Simulation summary

oxygen vacancy in amorphous In–Ga–Zn–O (In:Ga:Zn = 3:1:2) (23 potential electron traps sampled, Fermi level at the conduction band bottom) was studied in HSE06 (relaxed in HSE06) (remark: a learned potential made the glass; not checked against measurements), where its proportion of sites with equilibrium charge state +2 equals 87 % and its proportion of sites with equilibrium charge state 0 equals 13 %.
Within HSE06, oxygen vacancy in amorphous In–Al–Zn–O (In:Al:Zn = 3:1:2) (24 potential electron traps sampled, Fermi level at the conduction band bottom) (remark: a learned potential made the glass; not checked against measurements) is found to have a proportion of sites with equilibrium charge state +2 of 71 % and a proportion of sites with equilibrium charge state 0 of 29 %.
Within HSE06 (relaxed in HSE06), O-site vacancy in 1:2 In:Ga amorphous oxide (cation atomic ratio) (32 potential electron traps sampled, Fermi level at the conduction band bottom) (remark: a learned potential made the glass; not checked against measurements) is found to have a proportion of sites with equilibrium charge state +2 of 53 % and a proportion of sites with equilibrium charge state 0 of 47 %.
O-site vacancy in 1:2 Ga:Zn amorphous oxide (cation atomic ratio) (28 potential electron traps sampled, Fermi level at the conduction band bottom) was studied in HISS (remark: a learned potential made the glass; not checked against measurements), where its proportion of sites with equilibrium charge state +2 equals 4 %.